[r²SCAN+D3(BJ)] cubic AuCu₄Sn (F4̄3m), neutral tin monovacancy (V_Sn), 24-atom supercell: density of states within about 0.4 eV of the Fermi energy = 0.341 states/eV per atom
[r²SCAN] Y8AsP3Te4 (R-3m), Lu substituting for Y (next to 1 As, 2 P and 3 Te), 1 in 16: density of states within about 0.4 eV of the Fermi energy = 0.346 states/eV per atom
[GGA-PBEsol] Cs2PbPdCl6 (Fm-3m): density of states within about 0.4 eV of the Fermi energy = 0.343 states/eV per atom
[GAM] Ta3Nb5N12 (Pm) (remark: doubtful: the cells may differ in a second way, such as a distortion that only some of them made, so their differences needn't come from the stated change): density of states within about 0.4 eV of the Fermi energy = 0.255 states/eV per atom
[HSE] hexagonal SrPdP (P6̄m2), neutral strontium monovacancy (V_Sr), 24-atom supercell: density of states within about 0.4 eV of the Fermi energy = 0.424 states/eV per atom
[r²SCAN] tetragonal V₈Co (I4/mmm), neutral cobalt-on-vanadium antisite defect (Co_V) (next to 1 Co and 13 V), 27-atom supercell: density of states within about 0.4 eV of the Fermi energy = 1.040 states/eV per atom
[r²SCAN] tetragonal Hf₁₂TiAl₃ (P4/mmm): density of states within about 0.4 eV of the Fermi energy = 0.933 states/eV per atom
[HSE] hexagonal Zr₂Co₁₂P₇ (P6̄), scandium replacing zirconium (Sc_Zr) (18-fold site), substitution level 1/4 (remark: doubtful: the run may have ended in a false, metastable or unconverged electronic or spin state): density of states within about 0.4 eV of the Fermi energy = 0.231 states/eV per atom, spin polarization P close to the Fermi level = 34.69 %, total spin magnetic moment of the cell = 13.94 Bohr magnetons, largest single-site spin moment (m_max) = 1.762 Bohr magnetons